ZnCd3SSe2Te in Amm2 was studied in PET-OMAD-S (machine-learned potential), where its bulk elastic modulus equals 50 GPa.